formula & space group & method & result \\
\hline
rhombohedral O12Pu6V & #148 & r²SCAN & formation enthalpy -3.39 eV/atom \\
monoclinic Ag2CoCuO4 & #10 & r²SCAN & mean local plus induced spin moment per Cu atom 1.87 μ_B \\
tetragonal ordered CaMg0.5Zn0.5 & #123 & r²SCAN & formation enthalpy -0.12 eV/atom \\
orthorhombic AgBa2Bi3 & #25 & r²SCAN+rVV10 & reflectance at 450 nm 45 %; reflectance at 550 nm 46 %; reflectance at 633 nm 44 %; reflectance at 650 nm 42 % \\
Ca2NiTa2O8 & C2/c & r²SCAN+U & formation enthalpy -2.96 eV/atom \\
Na3LiZn2H8 & P-3m1 & r²SCAN & hole effective mass m_h* in the (001) plane 1.1 m₀; hole effective mass along the c axis 1.3 m₀ \\
orthorhombic GaK6P5 & #59 & r²SCAN+rVV10 & CBM effective mass 0.44 m₀ \\
K2MnP2S6 & P21/c & r²SCAN+rVV10 & VBM-referenced center of mass of the occupied S 3p partial DOS -2.69 eV \\
monoclinic BaH2O8Te2 & #14 & HSE & calculated E_gap 4.32 eV \\
tetragonal ordered Na2Se0.5S0.5 & #141 & HSE & calculated E_gap 3.26 eV \\
orthorhombic AuTeY2 & #63 & r²SCAN+rVV10 & formation enthalpy -1.25 eV/atom \\
Na2InAcI6 & R3 & r²SCAN+rVV10 & mean atomic volume 42.6 Å3/atom \\
LaScZn2Ga2 & P-3m1 & r²SCAN & plasma energy ħω_p 3.63 eV; Fermi-surface rms average of v_F 4.21 ×10⁵ m/s; ρλ 17.9 ×10⁻¹⁶ Ω m²; ω_p,min 2.09 eV; maximum plasma energy ħω_p 4.19 eV; ρ_0λ along the best axis 14.1 ×10⁻¹⁶ Ω m² \\
Ni3GeTe2 & P63/mmc & HSE & calculated E_gap 0.00 eV \\
monoclinic AgBr6CsMo & #5 & r²SCAN+U+rVV10 & formation enthalpy -0.92 eV/atom \\
AgZnAl2 & R-3m & r²SCAN & compression modulus 95 GPa \\
BaGe4O9 & P321 & r²SCAN & conduction-band effective mass parallel to the ab plane 0.40 m₀; electron effective mass along c 0.38 m₀ \\
hexagonal O12Pu3Rb5 & #189 & HSE & calculated E_gap 0.00 eV \\
TaNbB4 & Immm & r²SCAN & compression modulus 307 GPa \\
orthorhombic Au5MnPd2 & #55 & r²SCAN & largest spin magnetic moment in an atom-centered sphere 4.32 μ_B; average spin splitting within 1 eV below the valence band maximum 0.030 eV; mean spin-splitting energy over the first 1 eV of the unoccupied bands 0.077 eV; maximum current spin polarization 6 %; energy difference E_non-AM − E_AM between the most stable non-altermagnetic and altermagnetic orders 3.9 meV per magnetic atom \\
Ac2PbAt2 & R-3m & r²SCAN+rVV10 & average QTAIM charge of Ac 1.75 e; average QTAIM charge of Pb -2.06 e; average QTAIM charge of At -0.72 e \\
monoclinic Ba5Cu & #8 & r²SCAN & resistivity × MFP, worst axis 220 ×10⁻¹⁶ Ω m²; transport spin polarization P_t -12 % \\
tetragonal Al2CuRu & #123 & r²SCAN & ε_1 at 633 nm -4.8; ε_2 at 633 nm 20 \\
rhombohedral Ac2Br2Ge & #166 & r²SCAN+rVV10 & average QTAIM charge of Ac 1.85 e; average QTAIM charge of Ge -2.12 e; average QTAIM charge of Br -0.79 e \\
RhPtGaAl & P4mm & r²SCAN & reflectance at 450 nm 39 %; reflectance at 550 nm 44 %; reflectance at 633 nm 56 %; reflectance at 650 nm 58 % \\
tetragonal Ba2RhSn4Zn3 & #115 & r²SCAN & absorption cross section per unit volume of a small sphere in water from 400 to 700 nm 19 μm²/μm³; absorption cross section per unit volume of a small sphere in water from 700 to 1350 nm 6.2 μm²/μm³ \\
tetragonal CuGe4La2Pt3 & #115 & r²SCAN & average volume of lanthanum atoms by Bader partitioning 21.1 Å3; average volume of platinum atoms by Bader partitioning 23.2 Å3; average volume of copper atoms by Bader partitioning 14.9 Å3; average volume of germanium atoms by Bader partitioning 16.4 Å3 \\
tetragonal O7Sr3TiV & #107 & r²SCAN+U & CBM effective mass 1.80 m₀ \\
cubic F6NaPa & #225 & r²SCAN & electron density-of-states effective mass 42 m₀; 300 K effective density of conduction-band states N_C 6.7e+21 cm⁻³; energy separation to the next conduction band 0.57 eV; hole effective mass 14 m₀; density-of-states mass m_d* for holes 26 m₀; hole effective density of states (Nv) at room temperature 3.4e+21 cm⁻³ \\
cubic Ba2O6PoTi & #225 & r²SCAN shifted to the HSE06 gap + spin-orbit coupling & absorption threshold for vertical transitions at α = 10 μm⁻¹ 3.27 eV; α_direct at λ = 589 nm 0.00 per μm; ideal solar cell efficiency η (thickness L = 0.5 μm, direct absorption) 7.0 % \\
tetragonal FeSe2V & #115 & r²SCAN+rVV10 & unscreened Drude plasma frequency ħω_p 1.57 eV; lowest bare plasma energy over all polarisations 0.30 eV; energy of the lowest plasmon mode 19.25 eV; absorptance averaged over the solar spectrum in the opaque limit 66 %; visible transmittance T_vis at a film thickness of 10 nm 46 %; width of the hyperbolic region 0.00 eV \\
CuIn3P2Te2 & P-4m2 & r²SCAN+rVV10 shifted to the HSE06 gap & n_∞ 3.17; high-frequency dielectric constant 10.0; n at 589 nm 3.55; zero-frequency electronic birefringence Δn(0) 0.102; birefringence at a wavelength of 589 nm 0.280; absorption threshold for vertical transitions at α = 1 μm⁻¹ 0.85 eV \\